{"formula": "(001)-oriented eta-AuSn₄ surface", "sg": "Ccce", "case": "6.6 Å thick layer", "xc": "PET-MAD-S 1.6 (machine-learned potential)", "E_surf [J/m²]": 0.4}
{"formula": "(010)-oriented orthorhombic SnGeO₄ surface", "sg": "Cmmm", "case": "13.1 Å thick layer", "xc": "DFT (PBEsol)", "E_surf [J/m²]": 1.1}
{"formula": "(010)-oriented monoclinic LaYSc₂O₆ surface", "sg": "Cm", "case": "5.2 Å thick layer", "xc": "DFT-LDA", "calculated energy gap [eV]": 2.8}
{"formula": "CoZn", "sg": "P-6m2", "case": "(11-20) surface, 7.7 Å film", "xc": "DFT (PBEsol)", "E_surf [J/m²]": 1.8}
{"formula": "Re3Se4Cl", "sg": "P-1", "case": "sheet, 1 layer", "xc": "PBE+D3(BJ)", "E_vac − E_CBM [eV]": 5.1}
{"formula": "cadmoselite (cadmium selenide)", "case": "(101̄0)-oriented surface, 11.2 Å thick layer", "xc": "WC", "calculated smallest valence-to-conduction band gap at the same k-point [eV]": 1.290, "measured": "bulk CdSe (P63mc): band gap = 1.74 eV (300 K)"}
{"formula": "monoclinic InTaS₂Se₂", "sg": "Pm", "xc": "PBE+D3(BJ)", "remark": "doubtful: the gap is so narrow that the bands may be crossed or inverted", "calculated energy gap [eV]": 0.1}
{"formula": "hexagonal TiRe₂", "sg": "P6₃/mmc", "xc": "PET-OMat-S (machine-learned potential)", "cell volume per atom [Å^3/atom]": 16}
{"formula": "(110)-oriented tetragonal MgZnO₂ surface", "sg": "P4/mmm", "case": "8.6 Å thick layer", "xc": "DFT (PBE)", "avg. NN distance rNN [angstrom]": 2.133, "slab thickness d between the centres of the outermost atoms [angstrom]": 6.577, "shortest interatomic distance [angstrom]": 2.105}
{"formula": "(110)-oriented rock-salt sodium hydride surface", "case": "11.9 Å thick layer", "xc": "DFT (PBEsol)", "calculated energy gap [eV]": 2.7}
{"formula": "Zr2TiN3", "sg": "P-3m1", "case": "(10-10) surface, 10.9 Å film", "xc": "DFT-LDA", "vacuum work function [eV]": 3.8}
{"formula": "wurtzite gallium(III) arsenide", "case": "V_{As}⁰ defect, supercell size: 36 atoms, chemical potential limit: As-rich", "xc": "rSCAN", "remark": "doubtful: it includes the strain energy of another functional's geometry", "E_form [eV]": 3.7}
{"formula": "Au", "sg": "Fm-3m", "case": "(311) surface, 13.8 Å film", "xc": "EAM (force field)", "E_surf [J/m²]": 1.0, "measured": "Au (Fm-3m): mean surface energy = 1.41 J/m² (near melting point)"}
{"formula": "triclinic In₂AlGaSb₃As", "sg": "P1", "case": "Si_{In} defect (next to 1 As and 3 Sb), 1 out of 8", "xc": "DFT-LDA", "remark": "doubtful: it includes the strain energy of another functional's geometry", "substitution energy E_sub [eV]": 1.0}
{"formula": "monoclinic InGaN₂", "sg": "Cm", "xc": "PET-OMAD-S (machine-learned potential)", "cell volume per atom [Å^3/atom]": 13}
{"formula": "Ga6Te2Se3S", "case": "sheet", "xc": "DFT (PBEsol)", "remark": "doubtful: it includes the strain energy of another functional's geometry", "ΔE_mix vs. isostructural 2D Ga₃TeSe₂ and 2D Ga₃TeS₂ [meV/atom]": 0.909}
{"formula": "monoclinic TaNbAl₆", "sg": "C2/m", "xc": "optB88-vdW", "remark": "doubtful: it includes the strain energy of another functional's geometry", "E_f [eV atom⁻¹]": -0.4}
{"formula": "InGa3Al2N6", "sg": "P3m1", "case": "neutral H interstitial, 36-atom cell", "xc": "DFT (PBE)", "displacement d_max of the most displaced host atom [angstrom]": 0.296}
{"formula": "Au2SiP2", "sg": "Cmcm", "xc": "DFT (PBE)", "cell volume per atom [Å^3/atom]": 20}
{"formula": "(100)-oriented monoclinic Ge₄Si surface", "sg": "C2/m", "case": "H-terminated 5.7 Å slab", "xc": "SevenNet-l3i5 (machine-learned potential)", "remark": "doubtful: the cell's symmetry or starting geometry may have kept it from a lower structure", "γ (relative to bulk and molecular H₂) [J/m²]": 0.513}
{"formula": "normal spinel Mg2SnO4", "sg": "Fd-3m", "xc": "HSE06 hybrid DFT", "calculated energy gap [eV]": 3.8}
{"formula": "TaWCN", "sg": "Cm", "xc": "DFT (PBEsol)", "average distance from N to its 6 nearest neighbors [angstrom]": 2.208, "average distance from C to its 6 nearest neighbors [angstrom]": 2.206}
{"formula": "tetragonal NbZrO₄", "sg": "P4̄m2", "case": "Nbᵢ⁰ defect, 24-atom supercell at -2.4% equibiaxial strain parallel to (001), pure elements as reservoirs", "xc": "DFT (PBEsol)", "E_form [eV]": 3.3}
{"formula": "WTi5C6", "sg": "P-1", "case": "B substituting for C (next to 4 Ti and 2 W), 1 in 18", "xc": "DFT-LDA", "substitution energy E_sub [eV]": 0.4}